Computed values

RuPSe (space group P2_1/c); r²SCAN; main component Vzz of the EFG tensor at Ru -8.82 ×10²¹ V/m²; asymmetry parameter of the electric field gradient at Ru 0.23; abs(CQ) for Ru 98.1 MHz; highest nuclear quadrupole resonance frequency of ruthenium 29.1 MHz; main component Vzz of the EFG tensor at P 10.8 ×10²¹ V/m²; asymmetry parameter of the electric field gradient at P 0.14
Ti8In (space group I4/mmm); r²SCAN; shortest Ti–Ti distance 2.82 Å; Ti–In nearest-neighbor distance 2.95 Å
Fe2Rh5ZnB2 (space group P4/mbm); r²SCAN; resistivity–mean free path product along the worst axis 36.5 ×10⁻¹⁶ Ω m²; degree of spin polarization of the current 30 %
ZrNbNi2Ge4 (space group P4mm); r²SCAN; Ni–Ge nearest-neighbor distance 2.36 Å; shortest Ge–Ge distance 2.62 Å; Nb–Ge nearest-neighbor distance 2.75 Å; Zr–Ge nearest-neighbor distance 2.80 Å
KNaZnO2 (space group C2/c); r²SCAN; K 3p electron count per atom (filled states) 6.0; band center ε_3p − E_VBM of occupied K states -13.29 eV; Zn 3d electron count per atom (filled states) 10; band center ε_3d − E_VBM of occupied Zn states -4.66 eV; O 2p electron count per atom (filled states) 5.4; band center ε_2p − E_VBM of occupied O states -1.58 eV
Y3Ni2Sn4 (space group C2/m); r²SCAN; single-crystal elastic constant C11 119 GPa; single-crystal elastic constant C12 76.7 GPa; single-crystal elastic constant C13 36.7 GPa; single-crystal elastic constant C22 148 GPa; single-crystal elastic constant C23 46.2 GPa; single-crystal elastic constant C33 169 GPa
Ga2SiS (space group I-42d); GW (G₀W₀@r²SCAN); calculated minimum direct band gap 2.32 eV; quasi-particle pole strength at the valence band top 0.77; spectral weight of the quasiparticle peak at the CBM 0.78; calculated band gap in the presence of spin-orbit coupling 2.25 eV; calculated Eg^dir (with SOC) 2.32 eV
Cs2LaTbS4 (space group P2/m); r²SCAN+rVV10 (remark: 4f levels left out); calculated minimum direct band gap 2.55 eV
Y4PtSe2S (space group P2/m); r²SCAN; total DOS at the Fermi energy calculated with SOC 0.53 per eV per atom
CuIr5S8 (space group F-43m); r²SCAN; volume per atom 17.1 Å^3/atom
La4AcN5 (space group Immm); r²SCAN; mean Bader atomic volume of lanthanum 20.2 Å^3; mean Bader atomic volume of actinium 22.9 Å^3; mean Bader atomic volume of nitrogen 17.6 Å^3
Ca2AlCrO5 (space group Ima2); r²SCAN+U; average Bader charge of Ca 1.58 e; average Bader charge of Al 2.55 e; average Bader charge of Cr 1.85 e; average Bader charge of O -1.51 e
CaRu2Ga2B (space group P4/mmm); r²SCAN; main component Vzz of the EFG tensor at B 1.82 ×10²¹ V/m²; asymmetry parameter of the electric field gradient at B 0.00; abs(CQ) for B 1.79 MHz; highest nuclear quadrupole resonance frequency of boron 0.893 MHz
Pd4CuSn (space group C2/m); r²SCAN; resistivity–mean free path product along the worst axis 12.7 ×10⁻¹⁶ Ω m²
YCo3Ga2 (space group P-62m); r²SCAN; enthalpy of formation -0.33 eV per atom
La4COS2 (space group P2/m); r²SCAN; reflectance at a wavelength of 450 nm 18 %; reflectance at a wavelength of 550 nm 17 %; reflectance at a wavelength of 633 nm 25 %; reflectance at a wavelength of 650 nm 25 %